DFT results

At the MEAM (force field) level, trigonal Al$_2$Ni in No. 164 shows a volume of 14.1 Å³ per atom.
At the revPBE level, GaBSb2 in R3m shows a density of states within about 0.4 eV of the Fermi level of 0.048 states/eV per atom.